{"formula": "trilayer nickelate La4Ni3O8", "case": "W at the Ni position (site 1 of 2), 1/6 substitution", "xc": "M06-SX", "net magnetic moment of the simulation cell (spin only) [Bohr magnetons]": 7.996}
{"formula": "Ti4InSnC2", "sg": "P-6m2", "case": "(11-20) surface, 4.7 Å film", "xc": "DFT-LDA", "theoretical band-gap energy [eV]": 0.00}